H2O adsorbed on bare β-Si3N4(0001) (coverage 0.67 per nm², intact) was studied in rev-vdW-DF2//r²SCAN+rVV10 (remark: not checked against measurements; the search probably missed a loosely bound state; the surface is metastable, as it has a lower form; at best metastable, as a reacted form is lower in r2SCAN+rVV10), where its E_slab+ads − E_slab − E_ads,free equals 1.23 eV.
NO-adsorbed hydroxylated α-Al2O3 (0001) surface, 15.3 bridging OH groups/nm² (adsorbed without dissociation, 0.73/nm²) was studied in RPBE-D3//r²SCAN+rVV10 (remark: not checked against measurements), where its E_slab+ads − E_slab − E_ads,free equals -0.27 eV.
Within RPBE-D3//r²SCAN+rVV10, SiPh(OMe)3 adsorbed on Si(100)-(2×1), with one OH and one H on each dimer, and every OH on the same side of the row (adsorbed without dissociation, 0.42/nm²) (remark: not checked against measurements) is found to have an E_slab+ads − E_slab − E_ads,free of -0.83 eV.
Within optB88-vdW//rev-vdW-DF2, adsorbed cyclo[CH2CH2CH2CH2CH2CH2CHCH] on the Al-terminated θ-CuAl2(001) surface (remark: the same calculation in rev-vdW-DF2 missed its lab check) is found to have a chemisorption or physisorption energy (negative if bound) of -1.29 eV and a formation energy with CH4(g) and H2(g) as reference states of 5.53 eV.
Within HSE06-D3//r²SCAN+rVV10, SiMe3Cl adsorbed on α-cristobalite SiO2(101) with 2.4 OSiMe3 and 2.4 OH per nm² (adsorbed without dissociation, 0.61/nm²) (remark: not checked against measurements; one of several forms of this termination) is found to have an E_slab+ads − E_slab − E_ads,free of -0.47 eV.
PH3/β-Ga2O3(010) (clean surface) (adsorbed without dissociation, 0.73/nm²) was studied in RPBE-D3//r²SCAN+rVV10 (remark: not checked against measurements; the surface is metastable, as it has a lower form), where its E_slab+ads − E_slab − E_ads,free equals -1.03 eV.
CH3NH2 adsorbed on the Co/Si-terminated CoSi(100) surface was studied in r²SCAN+rVV10//rev-vdW-DF2 (remark: the same calculation in rev-vdW-DF2 missed its lab check; the slab's lower magnetic state isn't used), where its chemisorption or physisorption energy (negative if bound) equals -1.61 eV and its formation energy relative to CH4(g), NH3(g) and H2(g) equals -0.46 eV.
Within rev-vdW-DF2, atomic F adsorbed on Mo(110) precovered with 16.9 Si per nm² (1.12 nm² cell) (remark: this method missed its lab check on clean surfaces) is found to have a chemisorption or physisorption energy (negative if bound) of -5.19 eV and a change in E_ads with respect to the pristine surface (positive = less strongly bound) of -0.01 eV.